DFT results

formula, case, theory, energy of mixing from Pb4SSe2Te and Ge4SSe2Te as such sheets [meV/atom]
Pb3GeSSe2Te, two-dimensional structure, DFT-PBE, -4.494